First-principles data

## a-SiO2 with OH coverage of 4.1 nm⁻², C atom (in a molecule with no bond to the surface; bonded to 3 H and C) of intact adsorbed BuNH2, adsorbed at a surface density of 0.69 × 10¹⁴ per cm²
r2SCAN ΔSCF on r2SCAN+rVV10 geometries results
remark: not checked against measurements; one small patch, and a learned potential made the glass; the surface is metastable, as it has a lower form
core-level C 1s binding-energy shift (relative to C bonded to 3 H and C in gaseous BuNH2): -1.07 eV
initial-state part of the C 1s shift (relative to C bonded to 3 H and C in gaseous BuNH2): -0.17 eV
final-state (screening) part of the C 1s shift (relative to C bonded to 3 H and C in gaseous BuNH2): -0.90 eV

## InN (indium nitride) (P63mc), I1-type BSF on (0001), compressed by 3% perpendicular to the plane, with the work term for that constant stress included
PBEsol on r2SCAN geometries results
remark: not checked against measurements
fault energy per unit area: 49.6 mJ/m²

## gaseous RhCl2Br, name: bromodichlororhodium
r2SCAN-D4//ωB97X-D3(BJ) results
remark: not checked against measurements; a ground state's spin is unsure; not a one-electron transition, so may not be a spectrum's first strong band
first VDE of the corresponding monoanion: 4.09 eV

## Hf(MeCp)2Me(OMe) adsorbed on bare β-Mo2N(001), coverage 0.69 per nm², reacted: split into HfC13H17O (on Mo) and CH3 (on Mo), 1 Hf-C bond opened
vdW-DF2 results
remark: the same calculation in r2SCAN+rVV10 missed its lab check; the surface is metastable, as it has a lower form; other products may be lower
reactive adsorption energy E_ads vs. gas-phase adsorbate (more negative = stronger binding): -1.10 eV

## amorphous In-Ga-O with In:Ga = 3:1, O atom (bonded to 4 In; 3.55 Å from the defect) at an O vacancy (charge +2; the missing O was bonded to 3 In; nearest metals In at 2.3 Å, In at 2.5 Å, In at 2.6 Å, In at 2.6 Å and Ga at 3.5 Å)
r²SCAN results
remark: such values missed their lab check; a learned potential made the glass
¹⁷O quadrupolar coupling constant C_Q: 2.79 MHz
asymmetry ηQ of the quadrupole coupling tensor: 0.52

## near-interface V_O in a Hf0.5Zr0.5O2/SiO2/Si(001) heterostructure, 0.9 Å into the amorphous Hf0.5Zr0.5O2 from interface 3, the second interface of SiO2 with Hf0.5Zr0.5O2, at a site bonded to 1 Si + 2 Zr, Fermi level at the VBM of Si, against O2 molecules
HSE results
remark: one site in one model; not checked against measurements
defect formation energy in charge state +1: 6.20 eV
defect formation energy in charge state 0: 5.88 eV
defect formation energy in charge state -1: 7.20 eV

## adsorbate-free W(100), one impact of a neutral 8 eV He atom, incident along the normal, on a line that passes 1.36 Å from W at the top and 1.23 Å from W 1.5 Å below the top, slab at 0 K
r2SCAN molecular dynamics results
remark: not checked against measurements; one trajectory, not a mean
kinetic energy of the scattered He: 6.85 eV
E_f/Ei of the scattered He: 85.6 %
angle of emergence of the backscattered He from the normal: 27 °
He scattering angle on reflection (0 = undeflected): 153 °

## cubic diamond (carbon), As interstitial (As_i), lowest-energy structure on the migration pathway
r²SCAN results
remark: this method missed its lab check
defect relaxation volume in charge state +1 at EF = E_VBM: 21.6 Å^3
relaxation volume for q = +1, EF at the CBM: 22.4 Å^3

## polar orthorhombic (Pca21) ZrO2 with Ce on 6.25% of the cation sites, (001) film at +3% biaxial strain, one quasi-random Zr30Ce2O64 cell, single domain, axis 1 the long one and 3 along the polarization as counted from fluorite
GGA-PBEsol results
remark: not checked against measurements
piezoelectric stress coefficient e33: -2.58 C/m²
piezoelectric stress coefficient e31: -3.73 C/m²
piezoelectric stress coefficient e32: -2.46 C/m²
piezoelectric stress coefficient e15: -0.70 C/m²
piezoelectric stress coefficient e24: 0.45 C/m²

## loss of one Si atom from adsorbed SiSiSi to the Ru(0001) surface, leaving Si2* and Si*
harmonic transition-state theory on RPBE//rev-vdW-DF2 results
remark: an adsorbate's atoms are at most weakly bonded to each other
lg(k_fwd/s⁻¹) at 200 °C: 10.2
lg(k_fwd/s⁻¹) at 300 °C: 10.6
lg(k_fwd/s⁻¹) at 400 °C: 10.8
log₁₀(k_−1/s⁻¹), reverse step, per site with θ = 1 for each reacting adsorbate, T = 300 °C: 10.9

## C2H2 adsorbed on bare Cu(111), coverage 1.14 per nm², intact
r2SCAN+rVV10 results
remark: this method missed its lab check
E_ads (negative for stable adsorption): -1.85 eV

## amorphous 5:1:3 indium-gallium-zinc oxide, O atom (bonded to 3 In; 2.92 Å from the defect) at interstitial H (charge -1; as H on metal; nearest metals In at 1.8 Å, In at 2.3 Å, In at 2.4 Å, Zn at 2.7 Å and In at 3.4 Å)
r²SCAN results
remark: such values missed their lab check; a learned potential made the glass; usually not the lowest form at this charge; includes a lasting rearrangement of the glass
¹⁷O quadrupolar coupling constant C_Q: 5.09 MHz
asymmetry ηQ of the quadrupole coupling tensor: 0.79

## gas-phase reaction HfCpEt3 → HfCpEt2 + Et
a collision-limit estimate on CCSD(T)//PBE0-D3(BJ) results
remark: not checked against measurements
upper-limit estimate of log10(k∞ / s⁻¹) at T = 200 °C: -14.0
upper-limit estimate of log10(k∞ / s⁻¹) at T = 300 °C: -8.1
upper-limit estimate of log10(k∞ / s⁻¹) at T = 400 °C: -4.0

## TaBr2* + H* → TaBr* + HBr* on the N-terminated ε-TaN(10-11) surface
harmonic transition-state theory on r2SCAN+rVV10//rev-vdW-DF2 results
remark: the same calculation in rev-vdW-DF2 missed its lab check on barriers; only an estimate, as no saddle converged
log10 of the forward rate constant in s⁻¹ at 200 °C, per site at unit coverages: -20.8
log10 of the forward rate constant in s⁻¹ at 300 °C, per site at unit coverages: -14.6
log10 of the forward rate constant in s⁻¹ at 400 °C, per site at unit coverages: -10.3
log₁₀(k_−1/s⁻¹), reverse step, per site with θ = 1 for each reacting adsorbate, T = 300 °C: 6.5

## monoclinic hafnia (P21/c), C interstitial (C_i), spin-polarized, total moment 1 μB at charge state -3 and 0 μB at charge state -4, not the lowest-energy structure but a metastable one at charge state -4
r²SCAN results
remark: one charge is never the lowest (negative U); the same atoms are lower as another defect; this method missed its lab check
charge-state transition level (3-/4-) referenced to the VBM: 3.73 eV
charge-state transition level (3-/4-) under the CBM: 0.85 eV

## NiSi (Pnma), Mn on Si's site, rich limits set by the pure elements or spontaneous vacancies, ignoring other compounds
optB86b-vdW on r2SCAN geometries results
remark: not checked against measurements
E_sol(Mn), Ni-rich, μ_Mn = E_bulk(Mn): 0.38 eV
E_sol(Mn), Si-rich, μ_Mn = E_bulk(Mn): 1.36 eV

## the Σ13 (320)[001] symmetric tilt grain boundary in fcc Al
r²SCAN results
remark: this method missed its lab check
grain boundary energy: 0.577 J m-2
area-normalised excess volume: 0.45 angstrom

## InGaZnO4 in a low-density amorphous state at 5.24 g/cm³, O atom (bonded to 2 In and 2 Zn; 3.76 Å from the defect) at interstitial H (charge +1; as a hydroxyl; nearest metals Zn at 2.5 Å, Zn at 2.6 Å, Zn at 2.6 Å, In at 2.7 Å and In at 3.2 Å)
r²SCAN results
remark: not checked against measurements; a learned potential made the glass; includes a lasting rearrangement of the glass; without the cell's charged background, about 0.2 eV higher per unit of positive charge; with the core hole its sign may differ
ΔEB(O 1s, initial state) with respect to the pristine-film O average: 0.45 eV
initial-state ΔBE(O 1s) vs. the same atom without the defect: 0.07 eV

## gaseous Ga(PH3)⁻, triplet, anion of: (phosphine)gallium
r2SCAN-D4//ωB97X-D3(BJ) results
remark: the singlet is spin-contaminated, so the true gap is probably about twice this
ΔE_elec(singlet − triplet): 0.12 eV

## reaction of the HF2⁻ anion with Ge(OH)2F–SiH3 (model compound for SiGe) that cleaves the Ge–Si linkage in water, 3 added explicit waters, c(etchant) = 1 mol/L, along the associative path
B3LYP-D4/C-PCM results
remark: this method missed its lab check; B3LYP-D4 and ωB97M-V disagree, so the saddle may be misplaced; ωB97M-V's barriers for Ge and SiGe are far above those from measured etch rates
G(top) − G(bottom) at 25 °C for the two points that set the ωB97M-V barrier: 187.6 kJ mol⁻¹

## diamond cubic silicon, Al interstitial (Al_i), net magnetization 1 μB (q = +2), 0 μB (q = +1)
HSE results
remark: such values missed their lab check
emission FWHM at 0 K for electron capture in charge state +2: 0.04 eV
PL FWHM (0 K, hole capture, initial charge +1): 0.04 eV

## gaseous GeH2MeCl, name: chloro(methyl)germane
r2SCAN-D4//ωB97X-D3(BJ) results
remark: not checked against measurements
vertical ionization energy: 10.48 eV
adiabatic IE: 9.98 eV

## 3C-silicon carbide (F-43m), substitutional Ni on the Si site (Ni_Si), best-case growth conditions for incorporation, μ_Ni = -0.49 eV and μ_Si = -0.59 eV with the elemental standard states as zero
r2SCAN with HSE06 band edges results
remark: not checked against measurements
formation energy in the +2 charge state with the Fermi level at the valence band maximum: 2.90 eV
formation energy in the +1 charge state with the Fermi level at the valence band maximum: 3.37 eV
formation energy in the 0 charge state with the Fermi level at the valence band maximum: 4.27 eV
formation energy in the -1 charge state with the Fermi level at the valence band maximum: 5.62 eV
formation energy in the -2 charge state with the Fermi level at the valence band maximum: 8.37 eV
formation energy (EF = Eg/2): 4.27 eV

## substrate-free Hf0.5Zr0.5O2 film 5 cation layers thick, cut parallel to the (-101) plane of the monoclinic P21/c crystal, alternating Hf and Zr planes, bare surfaces
LDA on r2SCAN+rVV10 geometries results
remark: not checked against measurements
E_surf (mean of both faces): 1.65 J m-2
E − E(bulk monoclinic P21/c): 720.3 meV per cation
magnitude of the vacuum potential step across the slab: 0.03 eV